{"compound": "Ge3AsP2", "space_group": "C2/m, #12", "method": "an optimally tuned hybrid (PBE-based, with a spin-orbit correction)", "computed band gap indirectness (E_dir − E_g) from the optimally tuned hybrid [eV]": 0.06}